First-principles data

With OFR2, we obtain for Sn2CdTeS2 (space group Cmcm) a density of states within about 0.4 eV of the Fermi level of 0.101 states/eV per atom.